Calculated properties

PBEsol run on iron metagermanate clinopyroxene, (110) surface, 13.0-Å-thick slab finished: electron work function = 4.6 eV
PBEsol+DMFT run on tetragonal Fe₂PtPdSi₂ in #99, Zn_Fe, 1/8 substitution finished: largest persistent d-electron local moment in the paramagnet = 1.975 μB, maximum short-time (τ = 0) d-shell moment = 2.384 μB
SevenNet-l3i5 (machine-learned potential) run on tetragonal ZrTi₂TaN in #123 (remark: doubtful: the cell and its end members may not have kept one structure) finished: enthalpy of mixing ΔH_mix from the Pm3̄m end members Ti₃TaN and Zr₃TaN = -4.257 meV per atom
LDA run on tetragonal Nb₃Se₂ in #139 finished: average volume per atom = 19 Å³/atom